Simulation summary

[HSE06 on r²SCAN geometries] amorphous In-Ga-Zn oxide (In:Ga:Zn = 1:1:4), O atom (bonded to 1 In, 1 Ga and 2 Zn; 3.25 Å from the defect) at an O vacancy (charge +2; the missing O was bonded to 1 In, 1 Ga and 2 Zn; nearest metals Zn at 2.1 Å, Zn at 2.3 Å, Ga at 2.3 Å, In at 2.6 Å and Ga at 2.9 Å) (remark: such values missed their lab check; a learned potential made the glass): quadrupole coupling C_Q of ¹⁷O = 0.58 MHz